First-principles data

## Zr_Si in WSi2(112) (tetragonal phase, Si termination, depth 4.4 Å)
rev-vdW-DF2 results
Zr height above the topmost atoms of the clean surface: -3.88 angstrom
off-centre displacement of the zirconium atom: 0.53 angstrom
nearest-neighbor Zr–W distance: 2.59 angstrom
nearest-neighbor Zr–Si distance: 2.67 angstrom
Bader effective charge of Zr: 1.20 e
maximal displacement magnitude among host atoms: 0.57 angstrom

## Zr in place of one Ti atom 3.1 Å below the Si/Ti-terminated TiSi(210) surface, axes b < c < a
rev-vdW-DF2 results
Zr height above the topmost atoms of the clean surface: -3.12 angstrom
off-centre displacement of the zirconium atom: 0.03 angstrom
nearest-neighbor Zr–Si distance: 2.63 angstrom
nearest-neighbor Zr–Ti distance: 3.04 angstrom
Bader effective charge of Zr: 1.14 e
maximal displacement magnitude among host atoms: 0.10 angstrom